First-principles data

crystal  space group  theory  formation enthalpy [eV atom⁻¹]
K2Sn2CS  P3m1, No. 156  PBE  0.12